{"compound": "scandium palladium antimonide (ScPd₆Sb)", "space_group": "P4/mmm, No. 123", "method": "PET-OMAD-S (machine-learned potential)", "lowest optical phonon at the zone centre (negative if imaginary) [cm⁻¹]": 59.98}
{"compound": "CH₂N₄", "space_group": "P1, No. 1", "system": "at 2 GPa", "method": "r2SCAN+D3(BJ)", "lowest optical phonon at the zone centre (negative if imaginary) [cm⁻¹]": 144.6}
{"compound": "europium carbide (EuC₂)", "space_group": "I4/mmm, No. 139", "system": "(001)-plane biaxial strain: +3%, cell clamped out of plane", "method": "PBEsol", "lowest optical phonon at the zone centre (negative if imaginary) [cm⁻¹]": 203.3}
{"compound": "cubic perovskite BaRuO₃", "space_group": "Pm-3m, No. 221", "method": "r2SCAN", "remark": "doubtful", "lowest optical phonon at the zone centre (negative if imaginary) [cm⁻¹]": 143.0}
{"compound": "InAlPSb", "space_group": "Pmm2", "system": "on the lattice of InGaPSb", "method": "r2SCAN", "lowest optical phonon at the zone centre (negative if imaginary) [cm⁻¹]": 35.65}
{"compound": "C5P4", "space_group": "R3c", "method": "r2SCAN+D3(BJ)", "lowest optical phonon at the zone centre (negative if imaginary) [cm⁻¹]": 32.53}
{"compound": "intermetallic BaYPt₂", "space_group": "P4/mmm, No. 123", "method": "PET-MAD-S 1.6 (machine-learned potential)", "lowest optical phonon at the zone centre (negative if imaginary) [cm⁻¹]": 54.64}
{"compound": "Mg3CdTe4", "space_group": "P-43m", "method": "PBEsol", "lowest optical phonon at the zone centre (negative if imaginary) [cm⁻¹]": 39.31, "mean lattice thermal conductivity at 300 K [W/(m K)]": 5.714, "mean lattice thermal conductivity at 300 K with a single isotope of each element [W/(m K)]": 5.824}
{"compound": "SnGe", "space_group": "Pmna", "system": "+2% uniaxial strain along [010], other dimensions held", "method": "PBEsol", "lowest optical phonon at the zone centre (negative if imaginary) [cm⁻¹]": 34.80}
{"compound": "scandium ruthenium rhodium boride (ScRu₂RhB₂)", "space_group": "Cmmm, No. 65", "method": "PBEsol", "lowest optical phonon at the zone centre (negative if imaginary) [cm⁻¹]": -40.59}
{"compound": "LiIn₂SbTe₂", "space_group": "I-4m2, No. 119", "system": "+1.5% (110) biaxial strain", "method": "PET-OMAD-S (machine-learned potential)", "lowest optical phonon at the zone centre (negative if imaginary) [cm⁻¹]": 38.83}
{"compound": "In₂AlP₂Sb", "space_group": "P3m1, No. 156", "method": "r2SCAN", "lowest optical phonon at the zone centre (negative if imaginary) [cm⁻¹]": 40.62}
{"compound": "lithium thallium aluminum fluoride (LiTl₂AlF₆)", "space_group": "Fm-3m, No. 225", "method": "r2SCAN", "lowest optical phonon at the zone centre (negative if imaginary) [cm⁻¹]": 64.61}
{"compound": "SrH₂GeO₂BrCl", "space_group": "Cm, No. 8", "method": "MACE-MPA-0 (machine-learned potential)", "lowest optical phonon at the zone centre (negative if imaginary) [cm⁻¹]": -164.0}
{"compound": "gallium aluminum nitride (GaAl₇N₈)", "space_group": "Cmmm, No. 65", "system": "+1% (001) biaxial strain", "method": "PBEsol", "lowest optical phonon at the zone centre (negative if imaginary) [cm⁻¹]": 170.8, "mean lattice thermal conductivity at 300 K [W/(m K)]": 26.42, "mean lattice thermal conductivity at 300 K with a single isotope of each element [W/(m K)]": 26.52}
{"compound": "Ba2Al4Si3As", "space_group": "P-4m2", "method": "SG4", "lowest optical phonon at the zone centre (negative if imaginary) [cm⁻¹]": 60.85}
{"compound": "Sr3GeO", "space_group": "Pm-3m", "system": "on the lattice of Ca3GeO", "method": "HSE06", "lowest optical phonon at the zone centre (negative if imaginary) [cm⁻¹]": 68.65}
{"compound": "mercury zinc telluride (HgZnTe₂)", "space_group": "I-42d, No. 122", "method": "HISS", "lowest optical phonon at the zone centre (negative if imaginary) [cm⁻¹]": 33.89}
{"compound": "Sb₄GaNAs₄", "space_group": "I-4, No. 82", "method": "MACE-MPA-0 (machine-learned potential)", "remark": "doubtful: it relaxed to a cell whose proportions differ from the given one's by over 8%", "lowest optical phonon at the zone centre (negative if imaginary) [cm⁻¹]": 17.07}
{"compound": "TiTaCu", "space_group": "P4/nmm", "system": "at 3 GPa", "method": "r2SCAN", "lowest optical phonon at the zone centre (negative if imaginary) [cm⁻¹]": 103.7}
{"compound": "Al₄NAs₃", "space_group": "Amm2, No. 38", "system": "+2% (010) biaxial strain", "method": "r2SCAN", "lowest optical phonon at the zone centre (negative if imaginary) [cm⁻¹]": -131.6}
{"compound": "intermetallic Ba₂NiLi", "space_group": "R3m, No. 160", "method": "PET-OMat-S (machine-learned potential)", "lowest optical phonon at the zone centre (negative if imaginary) [cm⁻¹]": 34.30}
{"compound": "enargite-type Cu₃PS₄", "system": "(010)-plane biaxial strain: -1.5%, cell clamped out of plane", "method": "r2SCAN", "lowest optical phonon at the zone centre (negative if imaginary) [cm⁻¹]": 67.30, "mean electronic relative permittivity": 8.689, "long-wavelength refractive index (mean over directions)": 2.948}
{"compound": "LaRh₂AsP", "space_group": "I4mm, No. 107", "method": "PBEsol", "lowest optical phonon at the zone centre (negative if imaginary) [cm⁻¹]": 104.2, "resistivity from phonons at 300 K (in the basal plane) [μΩ cm]": 99.66, "resistivity from phonons at 300 K (along c) [μΩ cm]": 51.85, "electron-phonon coupling constant λ": 1.355, "electrons' mean free path at 300 K [nm]": 1.972}